HSE06 gives Cu on the Ga site (Cu(Ga)) in La2InGa [P4/mmm] (site fraction 1/8) a density of states within about 0.4 eV of the Fermi level of 0.486 states/eV per atom.
rev-vdW-DF2 gives Ta on the Zr site (Ta(Zr)) in NaZr2AsTe2 [R-3m] (site fraction 1/8) a density of states within about 0.4 eV of the Fermi level of 0.316 states/eV per atom.
LDA gives a (001) film of HfCoAl2 (about 13 Å thick (on the ordered crystal's own axes), with Sn for the outermost Al) a density of states within about 0.2 eV of the Fermi level of 0.723 states/eV per atom.
r2SCAN predicts that S on the P site (S(P)) (8-fold site) in Zr3Pd4P4 [Immm] (site fraction 1/12) has a substitution energy of 0.12 eV.
rVV10 predicts that a neutral vacant S site (Va(S)) (site 1 of 3) in Sn4S3Se2Te3 [P3m1] (supercell size: 36 atoms, reference: pure elements) (remark: doubtful: a reported test of magnetic order or of stability may not show what is said of it) has a defect formation energy of 0.24 eV.
PBEsol predicts that Ca substituting for Mg (13-fold site) in Mg5Pd2Cu [Pbam] (1 in 20) has a density of states within about 0.4 eV of the Fermi level of 0.349 states/eV per atom.
PBEsol+SOC gives Au substituting for Ga in zinc-blende GaN [F-43m] (1 in 16) a net spin moment of the cell of 1.957 μB, a largest spin moment on one atom of 0.503 μB and a largest orbital moment on one atom, in size of 0.177 μB.
PBEsol+DMFT gives Nb substituting for V (site 3 of 3) in V5S8 [C2/m] (1 in 10) a largest lasting moment of a d shell in the paramagnet of 1.984 μB and a largest instantaneous moment of a d shell of 2.416 μB.
r2SCAN gives Ca2ZnNSb [P2_1/m] an energy of formation of -0.93 eV/atom.
r2SCAN gives a neutral vacant Si site (Va(Si)) (site 7 of 8) in SnGeSi4 [P3m1] (supercell size: 36 atoms, reference: pure elements) a defect formation energy of 1.35 eV.
PBEsol predicts that the (001) surface of rock-salt KBr [Fm-3m] (9.8 Å film) has an ionization energy of 6.00 eV. Experiment gives KBr (Fm-3m) an ionisation energy of 8.37 eV (photoelectric threshold).
PET-OMat-S+D3(BJ) (machine-learned potential) predicts that Cd on the Hg site (Cd(Hg)) (site 1 of 2) in BeHg3S4 [I-42m] (site fraction 1/24) has a substitution energy of -0.95 eV.
r2SCAN+rVV10 gives neutral interstitial H (H(i)) in Hf3Co2Ni2Si5 [Pmm2] (24-site supercell) a density of states within about 0.4 eV of the Fermi level of 0.442 states/eV per atom.
PBEsol gives MnFe7 [P4/mmm] a lattice constant a of 3.942 Å and a lattice constant c of 5.556 Å.
MVS predicts that a neutral Co vacancy in PrCo2Si2 [I4/mmm] (25-atom cell) (remark: doubtful: the cells may be in different spin or electronic states, so their differences needn't come from the stated change) has a density of states within about 0.4 eV of the Fermi level of 0.810 states/eV per atom and a spin polarisation near the Fermi level of 19.46 %.
PBEsol gives the (001) surface of YPt2Ge [Pnma] (8.3 Å film) (remark: doubtful) a density of states within about 0.2 eV of the Fermi level of 0.405 states/eV per atom.
r2SCAN gives TaNiGa(10-10) [P-62m] (10.9 Å slab) a surface energy of 2.71 J/m2.
r2SCAN gives AgBC4N4 (silver tetracyanoborate) [P-43m] a calculated widest gap near the Fermi level of 4.618 eV and a calculated gap between filled and empty levels of 4.618 eV.
PBEsol predicts that Hf3PtCu2Zn3 [P-62m] has an elastic constant C33 of 160.8 GPa, an elastic constant C44 of 84.87 GPa, a Poisson's ratio (Hill average) of 0.331, a longitudinal speed of sound in a polycrystal of 4.296 km/s, a transverse speed of sound in a polycrystal of 2.161 km/s and an elastic Debye temperature of 286.9 K.
HISS gives a neutral Ca vacancy in CaY2AlO [P4/mmm] (30-atom cell) a density of states within about 0.4 eV of the Fermi level of 0.310 states/eV per atom.
LDA gives AuCuF6(010) [P2_1/c] (5.5 Å slab) (remark: doubtful: it includes the strain energy of another functional's geometry) a surface energy of 0.88 J/m2.
SevenNet-l3i5 (machine-learned potential) gives Hg3S2Se [Cc] (remark: without LO-TO splitting) a top optical phonon of 257 cm-1.
r2SCAN gives a neutral Ti-on-Co antisite in Ti2Ta2Co [I4/mmm] (25-atom cell) (remark: doubtful: the average over energy may be far from the value at the Fermi level itself, and can even change the other way) a density of states within about 0.4 eV of the Fermi level of 1.083 states/eV per atom.
HSE12+SOC predicts that a (100) film of AgAlO2 (about 11 Å thick, with Au for the outermost Ag) has a calculated smallest direct gap of 3.507 eV.